Calculated properties

ordered Mg₀.₅Zn₀.₅O [P4/mmm] (+1.5% axial strain in the [110] direction) was studied in r2SCAN, where its lattice parameter a equals 3.016 Å, its unit-cell parameter c equals 4.216 Å, its mass per unit volume equals 5.268 g/cm^3, its ⟨dNN⟩ equals 2.108 Å, its minimum first-shell coordination distance d_min of O equals 2.108 Å and its longest O bond length in the first coordination shell equals 2.154 Å.